1. tetragonal K3PdH5 (P4/mbm), neutral hydrogen vacancy defect (1-fold site), 36-atom cell: LDA total magnetization of the cell 1 μB, largest atomic spin magnetic moment 0.299 μB
2. rhombohedral LiLa2FeO6 (R-3), substitutional germanium impurity at the oxygen site, 1 in 24: r²SCAN (remark: not the ground state) total magnetization of the cell 16 μB, largest atomic spin magnetic moment 3.182 μB
3. monoclinic CaMgF4 (C2/c), neutral magnesium vacancy defect, 24-atom cell: GGA-PBEsol total magnetization of the cell 2 μB, largest atomic spin magnetic moment 0.562 μB
4. CaBi2O4 (C2/m), Zr substituting for Bi, 1 in 8: GGA-PBEsol (remark: doubtful) total magnetization of the cell 0.103 μB, largest atomic spin magnetic moment 0.005 μB